Calculated properties

amorphous SiO2 with 4.1 OH per nm², reaction O-H* + GeH4 → O-GeH3* + H2, 1.45 nm² cell; HSE06-D3(BJ)//r2SCAN+rVV10 (remark: r2SCAN+rVV10 missed its lab check on barriers; one patch of a glass that a learned potential made; the adsorbed and transition states count from slightly different forms of the surface; the slab has a lower form); activation energy Ea referenced to the adsorbed state: 1.82 eV